We ran RPBE at r²SCAN's lattice on a N atom occupying an O lattice site (N_O) in m-HfO2 (charge -1, at a 4-fold site of O, C1 symmetry, atom: the defect's N, with 4 Hf and 2 O as neighbours) and found that its largest wavenumber from the one-atom partial Hessian (rest of the lattice frozen) is 680 cm^-1. We ran HSE06 on r²SCAN geometries on an In atom (bonded to 6 O; 3.85 Å from the defect) at an O vacancy holding one H (charge -1; as H on metal; the missing O was bonded to 2 Ga and 1 Zn; nearest metals Zn at 1.7 Å, Ga at 1.8 Å, Ga at 2.6 Å, Zn at 2.9 Å and In at 3.2 Å) in amorphous In-Ga-Zn oxide (In:Ga:Zn = 2:1:2) (remark: such values missed their lab check, which had only other elements; a learned potential made the glass; it may ionize in a larger cell; metals trap two of the electrons, and in HSE06 such forms are almost never as stable as charge +1; includes a lasting rearrangement of the glass) and found that its ¹¹⁵In NMR quadrupolar coupling parameter C_Q is -149 MHz. When the reaction SiCl2(g) → SiCl2* (addition to dangling bonds; the Si atom bridges the two sites) at the two atoms of one dimer (bare Si and bare Si) on otherwise Cl-passivated Si(001)-2×1 surface (2.36 nm² cell) is calculated with HSE06-D3(BJ)//r²SCAN+rVV10 with a ωB97M-V cluster correction (remark: not checked against measurements), the reaction energy with the separated reactants as the zero of energy, to the product is -2.26 eV. We ran ωB97M-V//ωB97X-D3(BJ) on the gas-phase dissociation ZrF3(OH)⁺ → ZrF3 + OH⁺ (remark: not checked against measurements) and found that its ΔE of dissociation at 0 K is 6.72 eV. When the gas-phase dissociation RuO2Br⁺ → RuO2⁺ + Br is calculated with ωB97M-V//ωB97X-D3(BJ) (remark: not checked against measurements; a ground state's spin is unsure), the ΔE of dissociation at 0 K is 2.12 eV. When an anatase TiO2 supercell of 12 formula units with 2 Ti replaced by Er and 1 O vacancy (lowest arrangement found, stress-free, space group P1, the ideal anatase cell's axes a ≤ b, single domain at 0 K and fixed strain) is calculated with r²SCAN+rVV10 with PBEsol's Born charges and ε∞ (remark: this method missed its lab check; the cell is polar, so this may be a frozen ferroelectric's response), the lowest principal static dielectric constant is 20.7, the second-largest principal static dielectric constant is 32.3 and the largest principal static dielectric constant is 50.5. We ran rev-vdW-DF2 on N(CH3)2* → CH3NCH2* + H* on Ni/Si-terminated NiSi(111) (remark: this method missed its lab check) and found that its E_a from the adsorbed reactant is 0.92 eV. When a free-standing 1.2 nm thick (111) film of Co (Fm-3m, #225) (6 atomic layers, 300 K, current along [1-21]) is calculated with RPBE on rescaled PBEsol geometries (remark: not checked against measurements), the ballistic conductance divided by width (G_b/W) is 17.0 G₀/nm, the ballistic electrical conductance divided by cross-section area is 1.07 ×10¹⁵ S/m², the ballistic conductance per unit area relative to bulk is 0.673, the conductivity normalised by its bulk value at the same constant τ is 0.826 and the majority-spin ballistic conductance fraction G_maj/(G_maj + G_min) is 45 %. When the product complex of the gas-phase ligand exchange Rh(acac)3 + BH3 → RhH(acac)2 + BH2OC(CH3)(CHC(CH3)(O)) (singlet; acac: acetylacetonate) is calculated with r²SCAN-D4//ωB97X-D3(BJ) (remark: not checked against measurements), the enthalpy at 298 K with respect to the infinitely separated reactants is -140.6 kJ/mol. We ran PBE0-D3(BJ)/SMD//B3LYP-D4 with no outer waters on the aqueous conversion of [Cu(OH)3(H2O)] (square planar, singlet) to [CuO(OH)(H2O)3] (square pyramidal, triplet) (balanced by liquid water) (remark: not checked against measurements) and found that its ΔG⦵ at 25 °C is 39.7 kJ/mol. When the gas-phase reaction ZrCl3(NHMe) → ZrCl3 + NHMe is calculated with r²SCAN-D4//PBE0-D3(BJ) (remark: not checked against measurements), the BDE at 298 K is 377.5 kJ/mol. We ran r²SCAN on r²SCAN+rVV10 geometries on an F atom (bonded to Ir of the surface) of reacted SF4 (split into F3S (on Ir) and F (on Ir)) on pristine Ir(111) (coverage 0.98 per nm²) (remark: other products may be lower) and found that its net Bader charge of the fluorine atom in the ground state is -0.57 e, its F Bader charge (core-hole state, incl. hole charge) is 0.01 e and its Bader electron gain ΔN of the adsorbate in response to core ionization (overestimates the transferred charge) is 0.47. We ran LDA on Hf0.5Zr0.5O2 in the polar orthorhombic phase (space group Pca2_1, No. 29) with uncompensated V_O on 3.12% of O sites (stress-free, one quasi-random Hf16Zr16O62 cell, single domain, axis 1 the long one and 3 along the polarization as counted from fluorite) (remark: not checked against measurements) and found that its elastic stiffness C11 is 406 GPa, its elastic stiffness C22 is 387 GPa, its elastic stiffness C33 is 343 GPa, its elastic stiffness C23 is 128 GPa, its elastic stiffness C13 is 129 GPa and its elastic stiffness C12 is 170 GPa. When cyclo[CH2CH2CH2CH2CH2CH] adsorbed on the Si-terminated (112) surface of tetragonal MoSi2 is calculated with rev-vdW-DF2, the nearest surface Si distance from adsorbate C is 1.94 Å and the maximum C-C bond length within the adsorbate is 1.54 Å. When W migration by the vacancy mechanism in Hf (P63/mmc) (on Hf's site, paired with a vacancy of Hf) is calculated with r²SCAN, the W magnetic moment at the saddle point is 0.0 μB, the transition-state relaxation volume is -16.1 Å³ and the minimum W-Hf distance at the transition state is 2.61 Å. When an O atom (neighbours Ga at 1.84 Å (which has 4 O), Zn at 1.92 Å (4 O), In at 2.17 Å (6 O), In at 2.59 Å (5 O); 2.63 Å from the defect) at an O vacancy (charge 0; the missing O was bonded to 2 In and 1 Ga; nearest metals In at 1.6 Å, In at 1.8 Å, In at 2.7 Å, Ga at 2.8 Å and Ga at 3.4 Å) in amorphous 2:1:1 indium-gallium-zinc oxide is calculated with r²SCAN with a full core hole (remark: such values missed their lab check; a learned potential made the glass), the ΔE_onset (O K-edge XAS, relative to the same atom without the defect) is -0.11 eV and the change in oxygen K-edge X-ray absorption centroid energy from that of the same atom without the defect is -0.20 eV. When the lithium–nitrogen neutral-atom pair in isolation (lowest electronic state found, the interaction energy over the bare nuclei's repulsion) is calculated with scalar-relativistic r²SCAN (remark: not checked against measurements), the screening function at an interatomic distance of 0.6 Å is 0.0707, the screening function at an interatomic distance of 0.7 Å is 0.0529, the screening function at an interatomic distance of 0.8 Å is 0.0408, the screening function at an interatomic distance of 0.9 Å is 0.0313, the screening function at an interatomic distance of 1 Å is 0.0234 and the screening function at an interatomic distance of 1.1 Å is 0.0163. We ran transition-state theory on HSE06-D3(BJ)//r²SCAN+rVV10 on the reaction SiH4(g) → SiH3* + H* (dissociative adsorption; SiH3 goes to the Ge atom and H to the Sn atom) at the two atoms of one dimer (bare Ge and bare Sn) on otherwise H-passivated Ge(001)-2×1 surface (2.56 nm² cell) (remark: r2SCAN+rVV10 missed its lab check on barriers) and found that its log10 of the gas-surface reaction rate in s⁻¹ per free site at a reactant gas pressure of 1 Torr and 300 °C is -6.7, its log10 of the gas-surface reaction rate in s⁻¹ per free site at a reactant gas pressure of 1 Torr and 400 °C is -5.2, its log10 of the gas-surface reaction rate in s⁻¹ per free site at a reactant gas pressure of 1 Torr and 500 °C is -4.1, its log₁₀ of the first-order rate constant for reaction from the adsorbed state, in s⁻¹, at 300 °C is -0.7, its log₁₀ of the first-order rate constant for reaction from the adsorbed state, in s⁻¹, at 400 °C is 1.1 and its log₁₀ of the first-order rate constant for reaction from the adsorbed state, in s⁻¹, at 500 °C is 2.5. When the gas-phase dissociative ionization e⁻ + RhCp(CO)(N2) → Rh(CO)(N2) + Cp⁺ + 2 e⁻ is calculated with r²SCAN-D4//ωB97X-D3(BJ) (remark: not checked against measurements), the 0 K thermochemical threshold energy is 11.55 eV. When an O atom (bonded to 1 In, 1 Ga and 1 Zn; 3.62 Å from the defect) at interstitial H (charge +1; as a hydroxyl; nearest metals Zn at 2.5 Å, In at 2.5 Å, Zn at 2.8 Å, In at 2.8 Å and Zn at 2.8 Å) in amorphous 1:3:6 indium-gallium-zinc oxide is calculated with LAK on r²SCAN geometries (remark: such values missed their lab check; a learned potential made the glass), the nuclear quadrupole coupling constant C_Q of ¹⁷O is 3.67 MHz. We ran harmonic transition-state theory on r²SCAN+rVV10//rev-vdW-DF2 on the SiCl2F_ads → SiClF_ads + Cl_ads step on the Ru/Si-terminated surface of CsCl-type RuSi(110) (remark: the same calculation in rev-vdW-DF2 missed its lab check on barriers; the saddle is mainly another motion than the bond's breaking) and found that its base-10 logarithm of the forward reaction rate constant in s⁻¹ at 200 °C is 2.9, its base-10 logarithm of the forward reaction rate constant in s⁻¹ at 300 °C is 4.7, its base-10 logarithm of the forward reaction rate constant in s⁻¹ at 400 °C is 6.0 and its log10 of the backward rate constant in site⁻¹ s⁻¹ at 300 °C and unit coverages is 8.5. When a Zn atom (neighbours O at 1.96, 1.96, 2.08 and 2.20 Å; H at 1.75 Å; nearest metal Ga at 2.84 Å; 1.75 Å from the defect) at an O vacancy holding two H (charge +1; as two H on metals; the missing O was bonded to 1 Ga and 2 Zn; nearest metals Zn at 1.7 Å, Zn at 2.6 Å, Ga at 3.5 Å, Zn at 3.5 Å and Zn at 3.5 Å) in amorphous InGaZnO4 is calculated with HSE06 on r²SCAN geometries (remark: a learned potential made the glass; the isotropic part lacks core polarization; this form is never the stable one in HSE06), the ⁶⁷Zn isotropic hyperfine parameter A_iso is 35.4 MHz, the smallest-magnitude principal value of the ⁶⁷Zn hyperfine tensor is 23.9 MHz, the ⁶⁷Zn hyperfine principal value (intermediate in magnitude) is 31.9 MHz and the largest-magnitude principal value of the ⁶⁷Zn hyperfine tensor is 50.5 MHz. We ran HSE06 on r²SCAN geometries on a Zn atom (neighbours O at 1.89, 1.97 and 2.01 Å; nearest metal In at 2.77 Å; 4.78 Å from the defect) with the most spin in its sphere at an O vacancy holding one H (charge 0; as H on metal; the missing O was bonded to 1 In, 1 Ga and 2 Zn; nearest metals Ga at 1.6 Å, Zn at 1.9 Å, In at 2.6 Å, Zn at 2.6 Å and Zn at 3.6 Å) in amorphous In-Ga-Zn oxide (In:Ga:Zn = 1:3:2) (remark: not checked against measurements; a learned potential made the glass; it may ionize in a larger cell; the isotropic part lacks core polarization; this form is never the stable one in HSE06) and found that its ⁶⁷Zn isotropic hyperfine parameter A_iso is 380 MHz, its smallest-magnitude principal value of the ⁶⁷Zn hyperfine tensor is 368 MHz, its ⁶⁷Zn hyperfine principal value (intermediate in magnitude) is 370 MHz and its largest-magnitude principal value of the ⁶⁷Zn hyperfine tensor is 403 MHz. When the gas-phase reaction CoCp(CO)(PEt3) → CoCp(PEt3) + CO is calculated with a collision-limit estimate on ωB97M-V//PBE0-D3(BJ) (remark: not checked against measurements; the functionals disagree widely), the upper-bound log10 k(p→∞) at 200 °C, with k in s⁻¹ is 6.9, the upper-bound log10 k(p→∞) at 300 °C, with k in s⁻¹ is 9.1 and the upper-bound log10 k(p→∞) at 400 °C, with k in s⁻¹ is 10.6. When an O atom (bonded to 1 In, 1 Ga and 2 Zn; 3.67 Å from the defect) at an O vacancy holding one H (charge -1; as H on metal; the missing O was bonded to 2 In and 2 Zn; nearest metals Ga at 1.6 Å, In at 1.6 Å, Zn at 2.1 Å, Ga at 3.2 Å and Zn at 3.4 Å) in amorphous In-Ga-Zn oxide (In:Ga:Zn = 3:1:1) is calculated with r²SCAN (remark: not checked against measurements; a learned potential made the glass; it may ionize in a larger cell; metals trap two of the electrons, and in HSE06 such forms are almost never as stable as charge +1; without the cell's charged background, about 0.2 eV higher per unit of positive charge; with the core hole its sign may differ), the O 1s XPS binding energy shift (initial-state approximation) referenced to the mean of all O sites in the defect-free film is 0.36 eV and the initial-state oxygen 1s core-electron binding energy minus that of the same atom without the defect is -0.04 eV. When gaseous SiEt(NMe2) (name: (dimethylamido)(ethyl)silicon) is calculated with CCSD(T)//ωB97X-D3(BJ) (remark: not checked against measurements; more diffuse functions might bind the anion more; the ion is at best metastable), the adiabatic electron affinity is -0.08 eV and the VDE of the anion is 0.24 eV. We ran ωB97M-V/SMD//B3LYP-D4 on the oxidation of the Si–Ge bond in the SiGe cluster model Si(OH)3-GeH3 by HO2⁻ in water (3 further explicit waters, etchant at 1 mol/L, multistep oxidation) (remark: this method missed its lab check; ωB97M-V's barriers for Ge and SiGe are far above those from measured etch rates) and found that its in vacuo electronic energy contribution to the free energy of activation at 25 °C is 11.2 kJ/mol, its continuum solvation contribution to ΔG‡ at 25 °C is 20.7 kJ/mol, its ΔZPE‡ at 25 °C is -1.1 kJ/mol, its finite-temperature enthalpy correction to the Gibbs free energy barrier (without ZPVE) at 25 °C is -3.7 kJ/mol and its entropic barrier −TΔS‡ at 25 °C is 12.2 kJ/mol. When rock-salt YS (Fm-3m, #225) (r2SCAN structure) is calculated with r²SCAN, the ballistic conductance per unit area across the (001) plane is 0.704 ×10¹⁵ S/m², the ballistic conductance per unit area across the (110) plane is 0.761 ×10¹⁵ S/m² and the ballistic conductance per unit area across the (111) plane is 0.782 ×10¹⁵ S/m². When the gas-phase reaction SiCl3(NEtMe) → SiCl2(NEtMe) + Cl is calculated with PBE0-D3(BJ), the length of the Si-Cl bond to the dissociating ligand before dissociation is 2.049 Å, the summed Wiberg-Mayer bond order to the departing ligand is 0.85, the relaxed force constant of the dissociating bond is 269 N/m, the atoms-in-molecules (AIM) charge on the leaving ligand in the reactant is -0.77 e and the electronic dissociation energy to frozen fragments is 460 kJ/mol. When the etch step (*O)4Si + H2O(g) → (*O)3Si(OH) + *OH (H2O breaking the Si-O back bond) on bare α-quartz SiO2(0001), closed by siloxane bridges (1.44 nm² cell) is calculated with transition-state theory on RPBE//r²SCAN+rVV10 (remark: r2SCAN+rVV10 missed its lab check on barriers; a higher saddle may lie on the way), the log₁₀[r(1 Torr, 25 °C)/s⁻¹] for reaction from the gas phase (r per free site) is -51.5, the log₁₀[r(1 Torr, 250 °C)/s⁻¹] for reaction from the gas phase (r per free site) is -28.8 and the log₁₀[r(1 Torr, 600 °C)/s⁻¹] for reaction from the gas phase (r per free site) is -16.7. We ran r²SCAN+rVV10//rev-vdW-DF2 on Al(C2H5)Cp adsorbed on Al/Ni-terminated NiAl(110) (remark: the same calculation in rev-vdW-DF2 missed its lab check) and found that its formation energy referenced to solid Al and gas-phase CH4 and H2 is 6.68 eV. When cyclo[CCHCHCHCH] adsorbed on Si-terminated C54-TiSi2(111) precovered with 8.8 Si per nm² (1.36 nm² cell) is calculated with rev-vdW-DF2, the q_Bader(ads) is -1.21 e, the work function shift upon adsorption is -0.29 eV and the highest adsorbate normal-mode frequency (harmonic approximation) is 3133 cm^-1.